Crystal & Space group & System & experimental value & Theory & Remark & Ionization energy [eV] \\
\hline
ordered Cd$_{0.5}$Hg$_{0.5}$Se$_{0.5}$Te$_{0.5}$(11-20) surface & R3m & 8.9 Å film & - & BEEF-vdW & - & 5.54 \\
cubic lithium sulphide(110) surface & - & 12.0 Å film & - & vdW-DF & - & 5.45 \\
CdZn2S3 & Imm2 & (100) surface, 3.9 Å film & - & r²SCAN+D4 & - & 6.26 \\
gallium(II) telluride (GaTe) & R-3m & 2D sheet, 1 layer & GaTe (C2/m): ionisation energy 4.95 eV & r²SCAN+D3(BJ) & - & 5.46 \\
BaCuBiTe3 & P21/m & (010) surface, 4.4 Å film & - & HLE16 & - & 5.64 \\
Pb$_3$Sn$_2$SeTe$_4$(100) surface & Imm2 & 8.9 Å film & - & LDA & - & 4.68 \\
ordered Sn$_{0.5}$Si$_{0.5}$O$_2$(010) surface & Cmmm & 6.4 Å film & - & HSE06@PBE & - & 8.84 \\
Sr$_2$BeP$_2$(100) surface & Cmc2$_1$ & 3.9 Å film & - & HSE06 & - & 4.56 \\
WSSe & Pm & sheet, 1 layer & - & HISS & - & 5.92 \\
yttrium fluoroselenide (YSeF) & P4/nmm & (101)-oriented surface, 10.1 Å film & - & LDA & - & 4.68 \\
NpOSe & P4/nmm & (100) surface, 5.7 Å film & - & r2SCAN & - & 4.78 \\
hafnium disulphide (HfS$_2$) & R-3m & 2D sheet, 2 layers & - & rVV10 & - & 6.52 \\
ZrPtSSe3 & Cm & sheet, 1 layer & - & r²SCAN+rVV10 & doubtful & 5.69 \\
ZrTeHI & - & 2D sheet & - & HSE06 & doubtful & 4.74 \\
KCuTe & P-6m2 & (11-20) surface, 11.0 Å film & - & HSE06 & - & 4.44 \\
ordered W$_{0.5}$Mo$_{0.5}$Se$_{0.5}$Te$_{1.5}$ & - & S atom occupying a Te lattice site (S$_\text{Te}$) (site 1 of 3) in a sheet, 1 in 18 & - & HISS+SOC & doubtful & 5.22 \\